Calculated properties

crystal  symmetry  system  measured  functional  remark  result
monoclinic Al$_{3}$InAsSb$_{3}$  Pm, no. 6  tellurium replacing antimony (next to 2 Al and 2 In), 1 in 12  -  DFT (LDA)  -  calculated width of the largest electronic gap close to E$_{F}$ 0.381 eV; calculated E$_{gap}$ (HOMO-LUMO) 0.000 eV
A15 IrNb$_{3}$  -  germanium replacing iridium, 1 in 8  -  DFT-HSE06  -  substitution energy E$_{sub}$ 1.0 eV
tetragonal Cu$_{2}$BaP$_{2}$(100) slab  P4/nmm, no. 129  6.3 Å film  -  DFT-r2SCAN  -  E$_{vac}$ − E$_{F}$ 3.7 eV
trigonal Sn$_{2}$Ni$_{2}$ScLa(10$\bar{1}$0) slab  P$\bar{3}$m1, no. 164  7.6 Å film  -  DFT-PBEsol  -  density of states within about 0.2 eV of the Fermi energy 0.977 states/eV per atom
monoclinic Sn$_{3}$V$_{2}$S$_{10}$  C2/m, no. 12  ultrathin sheet, 2 layers  -  HSE03  doubtful: the cells may be in different spin or electronic states, so their differences needn't come from the stated change  calculated E$_{gap}$ 0.3 eV
monoclinic In$_{4}$AsSb$_{3}$(010) slab  C2/m, no. 12  4.2 Å film  -  DFT-r2SCAN  -  mean nearest-neighbour distance 2.748 angstrom; slab thickness d between the centres of the outermost atoms 3.011 angstrom; minimum interatomic distance 2.641 angstrom
PdCo7Si2Ge2  Pm  neutral Co vacancy (site 7 of 7), 24-atom cell, from the pure elements  -  DFT-PBEsol  -  formation energy 1.5 eV
triclinic RbSbS$_{2}$  P$\bar{1}$, no. 2  bismuth replacing sulfur (site 1 of 4), 1 in 16  -  DFT-HSE06  -  a-axis lattice constant 6.744 angstrom; lattice constant b 6.596 angstrom; lattice parameter c 12.45 angstrom; average distance from the dopant atom to the nearest neighboring atom 2.917 angstrom; volume change per atom 2.929 %
monoclinic lanthanum(III) tungstate (La$_{2}$W$_{3}$O$_{12}$)  C2/c, no. 15  ruthenium replacing tungsten (4-fold site), 1 in 6  -  BLYP  -  total spin magnetic moment of the cell 2 μ_B; maximum atom-resolved spin moment 0.993 μ_B
cubic vanadium (V)  Im$\bar{3}$m, no. 229  substitutional titanium atom, 3.12% Ti  -  DFT-r2SCAN  -  density of states within about 0.4 eV of the Fermi energy 1.596 states/eV per atom
tetragonal Al$_{4}$FeMn(101) slab  P4/mmm, no. 123  5.6 Å film  -  DFT-r2SCAN  doubtful  E$_{vac}$ − E$_{F}$ 4.3 eV
rhombohedral Zn$_{2}$CdS$_{2}$Se(11$\bar{2}$0) slab  R3m, no. 160  9.8 Å film  -  PET-MAD-S 1.6 (machine-learned potential)  -  surface energy 0.3 J/m2
tetragonal IrTaHf$_{2}$(110) slab  P4/mmm, no. 123  4.6 Å film  -  HSEsol  -  calculated E$_{gap}$ 0.0 eV
tetragonal SnInCu(101) slab  P4$_{2}$/mmc, no. 131  14.6 Å film  -  HSE12  doubtful  density of states within about 0.2 eV of the Fermi energy 0.297 states/eV per atom
tetragonal Hg$_{3}$PbSe$_{4}$  I$\bar{4}$2m, no. 121  -  -  DFT (LDA)  -  conduction-band effective mass 0.22 mₑ
trigonal Al$_{6}$Zn$_{2}$Fe  P31m, no. 157  magnesium replacing zinc, 1 in 12  -  DFT-r2SCAN  -  substitution energy E$_{sub}$ 0.9 eV
tetragonal InScYN$_{3}$(100) slab  P4/nmm, no. 129  5.0 Å film  -  PET-OMAD-S+D3(BJ) (machine-learned potential)  -  surface energy 2.8 J/m2
tetragonal Ni$_{5}$Pt$_{4}$Fe$_{3}$  P$\bar{4}$m2, no. 115  -  -  DFT-PBEsol  -  density of states within about 0.4 eV of the Fermi energy 0.950 states/eV per atom; spin polarization near E$_{F}$ -57.16 %; maximum atom-resolved spin moment 3.075 μ_B
tetragonal SnAlZn$_{2}$Ba(100) slab  I4mm, no. 107  9.2 Å film  -  HSE12+SOC  -  density of states within about 0.2 eV of the Fermi energy 0.363 states/eV per atom
hexagonal Ga$_{2}$CoTi$_{6}$  P$\bar{6}$2m, no. 189  neutral titanium vacancy (13-fold site), 27-atom cell  -  r2SCAN+rVV10  -  density of states within about 0.4 eV of the Fermi energy 1.003 states/eV per atom
monoclinic RhCoAs$_{2}$S$_{2}$  P2$_{1}$, no. 4  -  -  revTPSS  doubtful: it includes the strain energy of another functional's geometry  ΔH$_{f}$ -0.5 eV per atom
Co3Ni2Ag  P-6m2  -  -  PET-OMat-S (machine-learned potential)  -  ΔH$_{f}$ 0.1 eV per atom
orthorhombic Au$_{2}$PdHf(001) slab  Pmmn, no. 59  5.0 Å film  -  MS0  doubtful  E$_{vac}$ − E$_{F}$ 4.7 eV
AlSb  F-43m  Li substituting for Al, 1 in 27  -  HLE16  -  maximum atom-resolved spin moment 0.168 μ_B
rhombohedral Al$_{3}$Ga$_{3}$Y$_{2}$  R$\bar{3}$m, no. 166  -  -  r2SCAN+rVV10  -  density of states within about 0.4 eV of the Fermi energy 0.332 states/eV per atom
tetragonal PdKCsH$_{2}$(110) slab  I4mm, no. 107  6.0 Å film  -  DFT-HSE06  -  CBM depth below vacuum 1.2 eV
orthorhombic PtIr$_{3}$Y$_{2}$Si$_{4}$  C222, no. 21  -  -  DFT-r2SCAN  -  a-axis lattice constant 5.772 angstrom; lattice constant b 5.790 angstrom; lattice parameter c 9.981 angstrom
tetragonal Pd$_{2}$Rh$_{5}$Ru  I4/mmm, no. 139  neutral palladium vacancy, 32-atom cell, from the pure elements  -  DFT-HSE06  doubtful: it includes the strain energy of another functional's geometry  formation energy 1.8 eV
trigonal In$_{2}$Ag$_{3}$AuNi$_{6}$  P3m1, no. 156  neutral silver vacancy (site 2 of 3), 36-atom cell  -  MGGAC  -  density of states within about 0.4 eV of the Fermi energy 1.020 states/eV per atom
monoclinic SnVS$_{2}$Se$_{2}$  P2/m, no. 10  ultrathin sheet, 2 layers  -  r2SCAN+D3(BJ)  -  energy of cleavage 0.4 J/m2
tetragonal SnGa$_{3}$Ir$_{4}$Ca$_{2}$  P$\bar{4}$m2, no. 115  neutral tin on the iridium site (site 2 of 3), 30-atom cell  -  DFT (LDA)  -  density of states within about 0.4 eV of the Fermi energy 0.443 states/eV per atom
tetragonal manganese monoxide (MnO)  P4$_{2}$/mmc, no. 131  -  MnO (Fm-3m): ordered moment = 4.8 μB (for Mn)  DFT-HSE06  -  density of states within about 0.4 eV of the Fermi energy 0.120 states/eV per atom; spin polarization near E$_{F}$ 51.75 %; maximum atom-resolved spin moment 4.292 μ_B